Computed values

| Compound | Symmetry | System | Method | Remark | Result |
|---|---|---|---|---|---|
| (100)-oriented tetragonal Rb₂CuAuCl₆ surface | I4/mmm | film thickness 7.0 Å | HSE06 | - | CBM depth below vacuum 4.80 eV |
| hexagonal Y₆FeSb₂ | P-62m | point defect Pb(Sb), substitution level 1/6 | LDA | - | electronic DOS in a window of about ±0.4 eV centered on the Fermi energy 1.107 states/eV per atom; net magnetic moment of the simulation cell (spin only) 0.003 Bohr magnetons; highest spin magnetic moment among all atomic sites 0.003 Bohr magnetons |
| orthorhombic Ga₅AlSb₆ | Pmm2 | point defect Oᵢ⁰, 24 atoms per supercell, pure elements as reference | r²SCAN | - | defect formation energy -2.13 eV |
| orthorhombic CaGeO₃ perovskite | - | point defect As(O) (5-fold site), substitution level 1/24 | HISS | doubtful: the cell isn't fully relaxed | computed widest gap in the density of states around EF 2.630 eV; computed HOMO-LUMO energy gap ΔEHL 2.630 eV; net magnetic moment of the simulation cell (spin only) 1 Bohr magnetons; highest spin magnetic moment among all atomic sites 0.390 Bohr magnetons |
| Fe2Co3Ni2 | R3m | (11-20) surface, 6.2 Å film | optPBE-vdW | - | electronic DOS in a window of about ±0.2 eV centered on the Fermi energy 1.148 states/eV per atom; DOS spin polarization near EF -75.64 %; highest spin magnetic moment among all atomic sites 2.955 Bohr magnetons |
| Co8Pt3 | C2/m | - | r²SCAN | - | net magnetic moment μ 1.50 Bohr magnetons per atom |
| trigonal BaTiV₂O₈ | P-3m1 | - | r²SCAN | - | volume per atom 15.6 Å³/atom |
| monoclinic Fe₃CoPt₂Ni₆ | Pm | - | EAM (force field) | - | vt (polycrystal) 2.197 km/s; Debye characteristic temperature from elastic data 327.2 K |
| (010)-oriented monoclinic La₆GeSe₅ surface | C2/m | film thickness 19.3 Å | HSE06 | - | E_vac − EF 2.34 eV |
| rhombohedral RbAmO₂F₂ | R-3m | - | HSE06 | - | net magnetic moment μ 0.67 Bohr magnetons per atom |
| trigonal BaVAsO₆ | P312 | - | r²SCAN | - | average electron effective mass 1.11 m_e |
| (110)-oriented monoclinic Ti₆C₃N₂ surface | C2/m | film thickness 8.7 Å | SG4 | - | electronic DOS in a window of about ±0.2 eV centered on the Fermi energy 0.536 states/eV per atom |
| (010)-oriented monoclinic Y₅HfN₆ surface | C2/m | film thickness 15.2 Å | HSE06 | doubtful: it includes the strain energy of another functional's geometry | surface energy σ 2.19 J m-2 |
| rhombohedral LiFePb₂O₆ | R3 | point defect Pb(Fe)⁰, 40 atoms per supercell, pure elements as reference | TPSS | doubtful: it includes the strain energy of another functional's geometry | defect formation energy 2.24 eV |
| VAl5 | P6322 | (10-10) surface, 8.4 Å film | r2SCAN+D3(BJ) | - | E_vac − EF 3.97 eV |
| rock-salt NbC | Fm-3m | point defect Na(Nb), substitution level 1/16 | LDA | - | electronic DOS in a window of about ±0.4 eV centered on the Fermi energy 0.361 states/eV per atom |
| B-Ta2O5 | C2/c | Na substituting for Ta, 1 in 8 | SevenNet-0 (machine-learned potential) | - | substitution energy E_sub 10.81 eV |
| (10-11)-oriented rhombohedral Zn₄Al surface | R-3m | film thickness 9.6 Å | PBEsol | doubtful | electronic DOS in a window of about ±0.2 eV centered on the Fermi energy 0.302 states/eV per atom |
| tetragonal Y₂Sc₂CSb₂ | I4/mmm | point defect Bi(Sb), substitution level 1/10 | HSE06 | - | substitution energy E_sub 0.62 eV |
| trigonal ScInAl₆N₈ | P3m1 | point defect Sc(In)⁰, 64-atom host supercell | r2SCAN0 | - | computed widest gap in the density of states around EF 4.283 eV; computed HOMO-LUMO energy gap ΔEHL 4.283 eV |
| (010)-oriented orthorhombic SrMg₂O₃ surface | Immm | film thickness 6.2 Å | PBEsol | - | computed minimum vertical band gap 2.063 eV |
| trigonal Fe₂Te | P-3m1 | - | LDA | - | local orbital moment on the most magnetic species 0.032 Bohr magnetons; isotropic Poisson ratio (VRH) 0.291 |
| (110)-oriented tetragonal IrPt₄Ni₅ surface | P4/mmm | film thickness 7.6 Å | r²SCAN | - | E_vac − EF 5.17 eV |
| tetragonal La₄PdZn | P4/mcc | - | PBEsol | - | electronic DOS in a window of about ±0.4 eV centered on the Fermi energy 1.330 states/eV per atom |
| TiRh2 | - | (010) film, about 12 Å thick | LDA | - | E_vac − EF 5.13 eV |
| (100)-oriented tetragonal Cs₂NbSeCl₅ surface | I4mm | film thickness 3.6 Å | HSE12 | - | E_vac − E_VBM 6.99 eV |
| L12 CrPt3 | Pm-3m | Sb substituting for Cr, 1 in 8 | N12 | doubtful: it includes the strain energy of another functional's geometry | substitution energy E_sub -0.12 eV |
| (110)-oriented tetragonal ScHfRuCo surface | P4mm | film thickness 8.9 Å | PBEsol | - | surface energy σ 2.25 J m-2 |
| La2AuIn8 | P4/mmm | Pd substituting for Au, 1 in 4 | PBEsol | - | substitution energy E_sub -0.78 eV |
| (100)-oriented monoclinic Sr₂AuCu surface | P2₁/m | film thickness 11.5 Å | PET-OMat-S (machine-learned potential) | - | surface energy σ 0.44 J m-2 |
| (010)-oriented monoclinic Ti₂V₃Si₄ surface | P2₁/c | film thickness 9.6 Å | LDA | - | computed VBM–CBM gap 0.00 eV |
| LuNiGa2 | Cmcm | - | optB88-vdW | doubtful: it includes the strain energy of another functional's geometry | heat of formation -0.63 eV/atom |